Calculated properties

Cs4ZrTe4 in C2/c
functional: DFT (r2SCAN)
shear modulus of elasticity: 4 GPa
E: 11 GPa